Sc₂InAlN₄ (Pm) | LAK | electron effective mass m* 0.28 m₀
beta-cristobalite-type GeO₂ (I4̄2d) | LAK | electron effective mass m* 0.45 m₀
KRbBr₂F₂ (Cmme), 2 + 2 superlattice | GGA-PBEsol | electron effective mass m* 1.03 m₀
Tl₂Ag₂SeS (P4mm), 1 + 1 superlattice | LDA (remark: doubtful: the gap is so narrow that the bands may be inverted) | electron effective mass m* 0.14 m₀
CsAuSe₂ (P4/mbm) | r²SCAN | electron effective mass m* 0.56 m₀
Ba₂Sr₂SbBiO (I4mm), 1 + 1 superlattice | vdW-DF-cx | electron effective mass m* 0.17 m₀
Cs₂AuCuSe₂ (C2/m) | HSE06 | electron effective mass m* 0.49 m₀
ordered Hf₀.₅Ti₀.₅S₂ (P3̄m1), 1 + 1 superlattice | rVV10 (remark: doubtful: the gap is so narrow that the bands may be inverted) | electron effective mass m* 0.84 m₀
BaSr₂TeSe₂ (Cc) | mBJ (remark: doubtful) | electron effective mass m* 0.46 m₀
LaAlTeSe (P1), 2 + 2 superlattice | r²SCAN | electron effective mass m* 0.43 m₀
ordered Mo₀.₅W₀.₅N₂ (P6̄m2), 1 + 1 superlattice | r²SCAN | electron effective mass m* 0.77 m₀
Sr2Sb2O4BrCl (P-1), 2 + 2 superlattice | optB88-vdW | electron effective mass m* 0.94 m₀
GeInBiSe (P3m1) | LDA (remark: doubtful: the gap is so narrow that the bands may be inverted) | electron effective mass m* 0.18 m₀
Ag2SiSTe2 (Cmc21) | r²SCAN | electron effective mass m* 0.17 m₀
CsKAu₂Cl₈ (C2), 1 + 1 superlattice | GGA-PBEsol (remark: doubtful) | electron effective mass m* 6.44 m₀
KNaYb₂Se₄ (P6̄m2), 1 + 1 superlattice | r²SCAN | electron effective mass m* 0.52 m₀